First-principles data

La5GeSe4 [No. 87] | HISS | density of states within about 0.4 eV of the Fermi energy 0.382 states/eV per atom
Na2MgIrO4 [No. 10] | DFT (LDA) | density of states within about 0.4 eV of the Fermi energy 0.514 states/eV per atom | largest local magnetic moment (spin contribution) 0.004 Bohr magnetons
MgLa2Pt3Zn4 [No. 115], neutral La_Zn defect (site 2 of 3), 30-atom cell | r2SCAN+SOC | density of states within about 0.4 eV of the Fermi energy 0.523 states/eV per atom
D019 Fe3Ga, Ni_Fe defect, 1 in 18 | DFT (PBEsol) | density of states within about 0.4 eV of the Fermi energy 0.805 states/eV per atom | spin polarization near the Fermi level -12.88 % | net spin magnetization integrated over the cell 37.09 Bohr magnetons | largest local magnetic moment (spin contribution) 2.268 Bohr magnetons